DFT results

According to transition-state theory on r²SCAN+rVV10, the reaction Mo(CO)6 → Mo(CO)5* + CO* at a full inhibitor layer of butyltrihydroxysilane (bound by Si(nBu)(OH)3 → SiC4H11O3* + ½ H2; 5.2 per nm²) on bare Mo(110) (1.54 nm² cell, gas at 10 Pa) (remark: not checked against measurements; an inhibitor lifts off the surface, over an unknown barrier; from a constrained structure, not a true saddle; includes a rearrangement of the surface; other bonds change too; the final products' energy is unknown; the inhibitors move aside, over an unknown barrier; the reference layer relaxed to a lower form; with estimated vibrations) has a log10 of the site-normalized net reaction rate in s⁻¹ at 150 °C, with competing channels neglected of -78.5, a log10 of the site-normalized net reaction rate in s⁻¹ at 250 °C, with competing channels neglected of -64.2 and a log10 of the site-normalized net reaction rate in s⁻¹ at 350 °C, with competing channels neglected of -54.5.
At the transition-state theory on optB88-vdW//r²SCAN+rVV10 level, the reaction HfCp(NMe2)3 → C11H22HfN3* + H* (by C-H scission; HfCp(NMe2)3 = (cyclopentadienyl)tris(dimethylamido)hafnium) at a full inhibitor layer of benzenethiol (bound by PhSH → C6H5S* + ½ H2; 2.0 per nm²), less one molecule per cell, on clean (110) surface of tungsten (1.48 nm² cell, gas at 10 Pa) (remark: not checked against measurements; with estimated vibrations) shows a log10 of the site-normalized net reaction rate in s⁻¹ at 150 °C, with competing channels neglected of 4.1, a log10 of the site-normalized net reaction rate in s⁻¹ at 250 °C, with competing channels neglected of 4.1 and a log10 of the site-normalized net reaction rate in s⁻¹ at 350 °C, with competing channels neglected of 4.0.
According to transition-state theory on rev-vdW-DF2//r²SCAN+rVV10, the reaction O-H* + HfCp(NMe2)3 → O-Hf(NMe2)3* + CpH (HfCp(NMe2)3 = (cyclopentadienyl)tris(dimethylamido)hafnium) on hydroxylated h-La2O3(0001) with 10.0 OH nm⁻² (1.20 nm² cell, gas at 10 Pa) (remark: this method missed its lab check on sticking probabilities; a lower path may exist; includes a rearrangement of the surface; other bonds change too; the slab has a lower form; the surface has many forms, and lower ones may exist; with estimated vibrations) has a log10 of the site-normalized net reaction rate in s⁻¹ at 150 °C, with competing channels neglected of -1.5, a log10 of the site-normalized net reaction rate in s⁻¹ at 250 °C, with competing channels neglected of -2.3, a log10 of the site-normalized net reaction rate in s⁻¹ at 350 °C, with competing channels neglected of -2.8 and a log10 of the site-normalized net reaction rate in s⁻¹ at 450 °C, with competing channels neglected of -3.2.
According to transition-state theory on r²SCAN+rVV10, the reaction acetone → acetone* (bound by its C and its O, with one of the surface's OH pulled off it and onto the C in the product's settled form) on non-crystalline Al2O3 with 7.2 surface OH groups per square nanometer (1.11 nm² cell, gas at 10 Pa) (remark: this method missed its lab check on sticking probabilities; a lower path may exist; includes a surface proton's move; one patch of a glass that a learned potential made; the product can fall back, so it assumes a further step that takes 1 s; the slab has a lower form) has a log10 of the site-normalized net reaction rate in s⁻¹ at 150 °C, with competing channels neglected of -6.8, a log10 of the site-normalized net reaction rate in s⁻¹ at 250 °C, with competing channels neglected of -8.4, a log10 of the site-normalized net reaction rate in s⁻¹ at 350 °C, with competing channels neglected of -9.5 and a log10 of the site-normalized net reaction rate in s⁻¹ at 450 °C, with competing channels neglected of -10.3.
At the transition-state theory on r²SCAN+rVV10 level, the reaction O-H* + ZnEt2 → O-ZnEt* + C2H6 (ZnEt2 = diethylzinc) at a full inhibitor layer of butanethiol (bound by BuSH + OH* → C4H9S* + H2O; 3.3 per nm²) on non-crystalline HfO2 with 6.7 surface OH groups per square nanometer (1.19 nm² cell, gas at 10 Pa) (remark: not checked against measurements; one patch of a glass that a learned potential made; with estimated vibrations) shows a log10 of the site-normalized net reaction rate in s⁻¹ at 150 °C, with competing channels neglected of 2.5, a log10 of the site-normalized net reaction rate in s⁻¹ at 250 °C, with competing channels neglected of 1.8 and a log10 of the site-normalized net reaction rate in s⁻¹ at 350 °C, with competing channels neglected of 1.4.
According to transition-state theory on optB88-vdW//r²SCAN+rVV10, the reaction RuO4 → RuO3* + O* at a full inhibitor layer of 3-hexyne (bound by hexyne → C6H9* + ½ H2; 2.8 per nm²), less one molecule per cell, on clean TiN (100) facet (1.78 nm² cell, gas at 10 Pa) (remark: not checked against measurements; from a constrained structure, not a true saddle; its electronic state is in doubt; no saddle was found; other bonds change too; with estimated vibrations) has a log10 of the site-normalized net reaction rate in s⁻¹ at 150 °C, with competing channels neglected of 4.3, a log10 of the site-normalized net reaction rate in s⁻¹ at 250 °C, with competing channels neglected of 4.3 and a log10 of the site-normalized net reaction rate in s⁻¹ at 350 °C, with competing channels neglected of 4.2.
According to transition-state theory on optB88-vdW//r²SCAN+rVV10, the reaction Ru(EtCp)2 → Ru(EtCp)* + EtCp* (Ru(EtCp)2 = bis(ethylcyclopentadienyl)ruthenium) on clean (111) surface of rhodium (0.99 nm² cell, gas at 10 Pa) (remark: r2SCAN+rVV10 missed its lab check on sticking probabilities; a higher saddle may lie on the way; crowded by its periodic images; its electronic state is in doubt; r2SCAN+rVV10's magnetism here may be an artefact; the adsorbed molecule has a nearly broken bond) has a log10 of the site-normalized net reaction rate in s⁻¹ at 150 °C, with competing channels neglected of 4.2, a log10 of the site-normalized net reaction rate in s⁻¹ at 250 °C, with competing channels neglected of 4.1, a log10 of the site-normalized net reaction rate in s⁻¹ at 350 °C, with competing channels neglected of 4.1 and a log10 of the site-normalized net reaction rate in s⁻¹ at 450 °C, with competing channels neglected of 4.0.
According to transition-state theory on HSE06-D3(BJ)//r²SCAN+rVV10, the reaction N-H* + Hf(MeCp)2Me(OMe) → N-Hf(MeCp)2Me* + MeOH (Hf(MeCp)2Me(OMe) = methoxo(methyl)bis(methylcyclopentadienyl)hafnium) on (2×1)-reconstructed Si(100) with each dimer capped by one NH2 and one H (NH2 groups all on the same side of the row) (1.18 nm² cell, gas at 10 Pa) (remark: r2SCAN+rVV10 missed its lab check on sticking probabilities; a lower path may exist; crowded by its periodic images; with estimated vibrations) has a log10 of the site-normalized net reaction rate in s⁻¹ at 150 °C, with competing channels neglected of -6.7, a log10 of the site-normalized net reaction rate in s⁻¹ at 250 °C, with competing channels neglected of -6.2, a log10 of the site-normalized net reaction rate in s⁻¹ at 350 °C, with competing channels neglected of -5.9 and a log10 of the site-normalized net reaction rate in s⁻¹ at 450 °C, with competing channels neglected of -5.6.
According to transition-state theory on HSE06-D3(BJ)//r²SCAN+rVV10, the reaction O-[C3H9Si]* + Ru(EtCp)2 → O-Ru(EtCp)* + [C3H9Si]EtCp (Ru(EtCp)2 = bis(ethylcyclopentadienyl)ruthenium) at a full inhibitor layer of (dimethylamino)trimethylsilane (bound by SiMe3(NMe2) + H* → SiC3H9* + C2H7N; 2.5 per nm²) on amorphous Si2N2O substrate exposing 1.7 NH2, 3.4 OH and 3.4 NH sites per square nanometer (1.18 nm² cell, gas at 10 Pa) (remark: not checked against measurements; from a constrained structure, not a true saddle; its edge-sharing tetrahedra may be unusually reactive; one patch of a glass that a learned potential made; the final products' energy is unknown; the slab has a lower form; with estimated vibrations) has a log10 of the site-normalized net reaction rate in s⁻¹ at 150 °C, with competing channels neglected of -60.4, a log10 of the site-normalized net reaction rate in s⁻¹ at 250 °C, with competing channels neglected of -49.1 and a log10 of the site-normalized net reaction rate in s⁻¹ at 350 °C, with competing channels neglected of -41.5.
According to transition-state theory on r²SCAN+rVV10, the reaction [C4H9S]* + SiH2(NEt2)2 → NEt2* + [C4H9S]SiH2(NEt2) (SiH2(NEt2)2 = bis(diethylamino)silane) at a full inhibitor layer of butanethiol (bound by BuSH → C4H9S* + ½ H2; 5.7 per nm²), less one molecule per cell, on clean (0001) surface of ruthenium (1.57 nm² cell, gas at 10 Pa) (remark: not checked against measurements; from a constrained structure, not a true saddle; the final products' energy is unknown; with estimated vibrations) has a log10 of the site-normalized net reaction rate in s⁻¹ at 150 °C, with competing channels neglected of -31.0, a log10 of the site-normalized net reaction rate in s⁻¹ at 250 °C, with competing channels neglected of -25.7 and a log10 of the site-normalized net reaction rate in s⁻¹ at 350 °C, with competing channels neglected of -22.1.
According to transition-state theory on ωB97M-V//r²SCAN+rVV10, the reaction HfCl4 → HfCl3* + Cl* (opening one of the surface's Si-O bonds) on dried amorphous SiO2, with strained, exposed Si and 1.4 free OH per nm² (1.45 nm² cell, gas at 10 Pa) (remark: r2SCAN+rVV10 missed its lab check on sticking probabilities; a higher saddle may lie on the way; one patch of a glass that a learned potential made; the slab has a lower form) has a log10 of the site-normalized net reaction rate in s⁻¹ at 150 °C, with competing channels neglected of 4.2, a log10 of the site-normalized net reaction rate in s⁻¹ at 250 °C, with competing channels neglected of 4.1, a log10 of the site-normalized net reaction rate in s⁻¹ at 350 °C, with competing channels neglected of 4.1 and a log10 of the site-normalized net reaction rate in s⁻¹ at 450 °C, with competing channels neglected of 4.0.
According to transition-state theory on r²SCAN+rVV10, the reaction Mo(PhEt)(PhEt·H)* + H2 → MoH(PhEt)* + PhEt·H2 on β-Si3N4(0001) with 6.0 OH and 6.0 NH per nm², carrying the product of O-H* + Mo(PhEt)2 → O-Mo(PhEt)(PhEt·H)* (1.50 nm² cell, gas at 10 Pa) (remark: not checked against measurements; a higher saddle may lie on the way; a lower path may exist; the reference surface relaxed to a lower form; the slab has a lower form; the surface rearranged as it relaxed; with estimated vibrations) has a log10 of the site-normalized net reaction rate in s⁻¹ at 150 °C, with competing channels neglected of -8.6, a log10 of the site-normalized net reaction rate in s⁻¹ at 250 °C, with competing channels neglected of -6.3, a log10 of the site-normalized net reaction rate in s⁻¹ at 350 °C, with competing channels neglected of -4.8 and a log10 of the site-normalized net reaction rate in s⁻¹ at 450 °C, with competing channels neglected of -3.7.
At the transition-state theory on r²SCAN+rVV10 level, the reaction Hf(NMe2)4 → Hf(NMe2)3* + NMe2* (with further changes of bonds; Hf(NMe2)4 = tetrakis(dimethylamido)hafnium) on pristine NiSi(010) in the Pnma setting, where b is the smallest lattice parameter (1.13 nm² cell, gas at 10 Pa) (remark: this method missed its lab check on sticking probabilities; a lower path may exist; crowded by its periodic images; other bonds change too; the product can fall back, so it assumes a further step that takes 1 s; the slab has a lower form) shows a log10 of the site-normalized net reaction rate in s⁻¹ at 150 °C, with competing channels neglected of 1.7, a log10 of the site-normalized net reaction rate in s⁻¹ at 250 °C, with competing channels neglected of 3.5, a log10 of the site-normalized net reaction rate in s⁻¹ at 350 °C, with competing channels neglected of 3.2 and a log10 of the site-normalized net reaction rate in s⁻¹ at 450 °C, with competing channels neglected of 2.8.
According to transition-state theory on optB88-vdW//r²SCAN+rVV10, the reaction Ru(EtCp)* + H2 → RuH(EtCp)* + H* (with that H on an atom that held the fragment) on amorphous MoO3 with 4.1 OH per nm² (a model of molybdenum's native oxide), carrying the product of O-H* + Ru(EtCp)(NC4H4) → O-Ru(EtCp)* + pyrrole (1.46 nm² cell, gas at 10 Pa) (remark: not checked against measurements; from a constrained structure, not a true saddle; one patch of a glass that a learned potential made; the precursor's own reaction is doubtful; the product can fall back, so it assumes a further step that takes 1 s; with estimated vibrations) has a log10 of the site-normalized net reaction rate in s⁻¹ at 150 °C, with competing channels neglected of -11.7, a log10 of the site-normalized net reaction rate in s⁻¹ at 250 °C, with competing channels neglected of -11.4, a log10 of the site-normalized net reaction rate in s⁻¹ at 350 °C, with competing channels neglected of -11.2 and a log10 of the site-normalized net reaction rate in s⁻¹ at 450 °C, with competing channels neglected of -11.1.
According to transition-state theory on HSE06-D3(BJ)//r²SCAN+rVV10, the reaction Mo(PhEt)* + H2 → MoH(PhEt·H)* on AlN(0001), with NH2 on three in four of the top Al atoms and NH3 on the rest, carrying the product of Mo(PhEt)2 → Mo(PhEt)* + PhEt (1.00 nm² cell, gas at 10 Pa) (remark: not checked against measurements; a higher saddle may lie on the way; a lower path may exist; its electronic state is in doubt; the adsorbed and transition states count from slightly different forms of the surface; the path runs on past a lower product; the polar slab has an unscreened field; the precursor's own reaction is doubtful; the product can fall back, so it assumes a further step that takes 1 s; the reference surface relaxed to a lower form; with estimated vibrations) has a log10 of the site-normalized net reaction rate in s⁻¹ at 150 °C, with competing channels neglected of -17.4, a log10 of the site-normalized net reaction rate in s⁻¹ at 250 °C, with competing channels neglected of -16.0, a log10 of the site-normalized net reaction rate in s⁻¹ at 350 °C, with competing channels neglected of -15.1 and a log10 of the site-normalized net reaction rate in s⁻¹ at 450 °C, with competing channels neglected of -14.4.
At the transition-state theory on HSE06-D3(BJ)//r²SCAN+rVV10 level, the reaction MoO2(acac)* + H2 → MoHO(OH)(acac)* on Cu2O(100) with 5.6 bridging OH per nm² (a model of copper's native oxide), carrying the product of O-H* + MoO2(acac)2 → O-MoO2(acac)* + Hacac (1.43 nm² cell, gas at 10 Pa) (remark: not checked against measurements; the precursor's own reaction is doubtful; the product can fall back, so it assumes a further step that takes 1 s; with estimated vibrations) shows a log10 of the site-normalized net reaction rate in s⁻¹ at 150 °C, with competing channels neglected of -15.2, a log10 of the site-normalized net reaction rate in s⁻¹ at 250 °C, with competing channels neglected of -14.4, a log10 of the site-normalized net reaction rate in s⁻¹ at 350 °C, with competing channels neglected of -13.9 and a log10 of the site-normalized net reaction rate in s⁻¹ at 450 °C, with competing channels neglected of -13.6.
According to transition-state theory on optB88-vdW//r²SCAN+rVV10, the reaction [C6H6N]* + Hf(NMe2)4 → NMe2* + [C6H6N]Hf(NMe2)3 (Hf(NMe2)4 = tetrakis(dimethylamido)hafnium) at a full inhibitor layer of aniline (bound by aniline + OH* → C6H6N* + H2O; 4.9 per nm²), less one molecule per cell, on hydroxylated (0001) surface of wurtzite ZnO with 5.6 bridging OH groups per nm² (1.44 nm² cell, gas at 10 Pa) (remark: not checked against measurements; a higher saddle may lie on the way; a surface atom is drawn up, over an unknown barrier; in the adsorbed product the ligand only bridges to the surface; no saddle was found; other bonds change too; the polar slab has an unscreened field; the products lie above the transition state; with estimated vibrations) has a log10 of the site-normalized net reaction rate in s⁻¹ at 150 °C, with competing channels neglected of -32.1, a log10 of the site-normalized net reaction rate in s⁻¹ at 250 °C, with competing channels neglected of -25.5 and a log10 of the site-normalized net reaction rate in s⁻¹ at 350 °C, with competing channels neglected of -21.0.
At the transition-state theory on optB88-vdW//r²SCAN+rVV10 level, the reaction Ir(MeCp)(chd) → Ir(MeCp)* + chd* (Ir(MeCp)(chd) = (1,3-cyclohexadiene)(methylcyclopentadienyl)iridium) on clean (111) surface of copper (0.88 nm² cell, gas at 10 Pa) (remark: r2SCAN+rVV10 missed its lab check on sticking probabilities; a by-product's leaving isn't counted; the product can fall back, so it assumes a further step that takes 1 s; with estimated vibrations) shows a log10 of the site-normalized net reaction rate in s⁻¹ at 150 °C, with competing channels neglected of -1.7, a log10 of the site-normalized net reaction rate in s⁻¹ at 250 °C, with competing channels neglected of -2.0, a log10 of the site-normalized net reaction rate in s⁻¹ at 350 °C, with competing channels neglected of -3.3 and a log10 of the site-normalized net reaction rate in s⁻¹ at 450 °C, with competing channels neglected of -4.4.
At the transition-state theory on rev-vdW-DF2//r²SCAN+rVV10 level, the reaction MoCl5 → MoCl4* + Cl* at a full inhibitor layer of pyridine (bound by pyridine → C5H4N* + ½ H2; 5.2 per nm²), less one molecule per cell, on bare cubic TaN(100), distorted (1.54 nm² cell, gas at 10 Pa) (remark: not checked against measurements; each molecule is taken to wait as the bound ion; from a constrained structure, not a true saddle; its electronic state is in doubt; the adsorbed precursor is ionized, so this holds only at about one per cell; the ideal slab's distortion is peculiar to this cell; the product can fall back, so it assumes a further step that takes 1 s; the top may be a constrained point on the way into the layer; with estimated vibrations) shows a log10 of the site-normalized net reaction rate in s⁻¹ at 250 °C, with competing channels neglected of 0.0, a log10 of the site-normalized net reaction rate in s⁻¹ at 400 °C, with competing channels neglected of -0.7 and a log10 of the site-normalized net reaction rate in s⁻¹ at 550 °C, with competing channels neglected of -2.8.
According to transition-state theory on r²SCAN+rVV10, the reaction O-[C3H9Si]* + Ru(EtCp)2 → O-Ru(EtCp)* + [C3H9Si]EtCp (Ru(EtCp)2 = bis(ethylcyclopentadienyl)ruthenium) at a full inhibitor layer of (dimethylamino)trimethylsilane (bound by SiMe3(NMe2) + H* → SiC3H9* + C2H7N; 2.5 per nm²), less one molecule per cell, on Ru(0001) surface covered by disordered RuO2 with 3.8 OH/nm² (Ru native-oxide model) (1.57 nm² cell, gas at 10 Pa) (remark: not checked against measurements; a structure isn't fully relaxed; from a constrained structure, not a true saddle; one patch of a glass that a learned potential made; other bonds change too; the final products' energy is unknown; with estimated vibrations) has a log10 of the site-normalized net reaction rate in s⁻¹ at 150 °C, with competing channels neglected of -34.9, a log10 of the site-normalized net reaction rate in s⁻¹ at 250 °C, with competing channels neglected of -28.4 and a log10 of the site-normalized net reaction rate in s⁻¹ at 350 °C, with competing channels neglected of -24.0.
At the transition-state theory on rev-vdW-DF2//r²SCAN+rVV10 level, the reaction O-[C3H9Si]* + HfCl4 → O-HfCl3* + [C3H9Si]Cl at a full inhibitor layer of (dimethylamino)trimethylsilane (bound by SiMe3(NMe2) + H* → SiC3H9* + C2H7N; 2.3 per nm²), less one molecule per cell, on hydroxylated rutile SnO2(110), with 4.7 terminal OH and 4.7 bridging OH per nm² (1.29 nm² cell, gas at 10 Pa) (remark: not checked against measurements; from a constrained structure, not a true saddle; sensitive to the slab's thickness; with estimated vibrations) shows a log10 of the site-normalized net reaction rate in s⁻¹ at 150 °C, with competing channels neglected of -17.2, a log10 of the site-normalized net reaction rate in s⁻¹ at 250 °C, with competing channels neglected of -11.9 and a log10 of the site-normalized net reaction rate in s⁻¹ at 350 °C, with competing channels neglected of -10.0.